Simulation summary

## tetragonal SrCaMg2Cu4 (space group P4/mmm), -1% [100] uniaxial strain
PET-OMAD-S (machine-learned potential) results
V/N: 19.1 Å³/atom

## orthorhombic LaIrRhPt3 (space group Imma)
r2SCAN results
calculated density: 15.51 g/cm³
average distance from each atom to its closest neighbor: 2.737 Å
cell parameter a: 8.702 Å
unit-cell parameter b: 9.394 Å
lattice parameter c: 5.340 Å
mean bond length between the Ir site and its 8 nearest neighbours: 2.668 Å

## hexagonal CaCdPH (space group P63mc)
RS-DDH results
calculated min. direct gap: 2.213 eV

## orthorhombic Zn5MnPt6 (space group Immm)
PBEsol results
remark: not the ground state
calculated band gap: 0.00 eV

## monoclinic Ca2V3O8 (space group C2/m), biaxial ε_∥ = -1.5%, (001) plane
PBEsol results
V/N: 11.5 Å³/atom

## rhombohedral Pr2PdZnO6 (space group R-3)
MACE-MPA-0 (machine-learned potential) results
ΔE_f: -2.23 eV per atom

## monoclinic CoNiF5 (space group C2/c)
PBE+U results
cell parameter a: 8.451 Å
unit-cell parameter b: 6.261 Å
lattice parameter c: 7.353 Å
conventional unit cell angle β: 115.6 degrees

## monoclinic Y4AsP2Se (space group P2/m)
MS-PBEl results
density of states N(E) averaged over approximately E_F ± 0.2 eV: 0.209 states/eV per atom

## rhombohedral TlLaIn2Cl6 (space group R3)
r2SCAN results
remark: doubtful: it relaxed to a cell whose proportions differ from the given one's by over 8%
K_0: 9 GPa

## KFeO3 (space group Pm-3m), spins 120° spiral
r2SCAN results
net magnetization: 0.00 Bohr magnetons per atom

## orthorhombic Cu3SbS4 (space group Amm2), atomic ordering with Ima2 symmetry
PBEsol results
remark: doubtful: a label or description may not fit the structure that was computed
density of states N(E) averaged over approximately E_F ± 0.4 eV: 0.504 states/eV per atom
total-energy difference E − E(ordered P-43m): 38.49 meV atom⁻¹

## hexagonal LaRu3Ni2 (space group P6/mmm)
PBEsol results
density of states N(E) averaged over approximately E_F ± 0.2 eV: 1.125 states/eV per atom
VRH shear modulus G: 57.42 GPa
VRH-averaged elastic modulus E: 157.0 GPa
elastic stiffness constant C11: 262.0 GPa
elastic stiffness constant C12: 190.0 GPa
elastic stiffness constant C13: 137.3 GPa

## orthorhombic Na2FeBr4 (space group Cmmm), two-up, one-down spin sequence
HSEsol results
calculated band gap: 3.52 eV

## SrPdBr6 (space group R-3m)
PET-MAD-S 1.6 (machine-learned potential) results
remark: without LO-TO splitting
highest optical phonon frequency at Γ: 234 1/cm

## Ti2TaNbNi2Al10 (space group I4/mmm)
HISS results
calculated band gap: 0.00 eV

## orthorhombic In4AlP4Sb (space group Imm2)
r2SCAN results
electron band mass: 0.09 m_0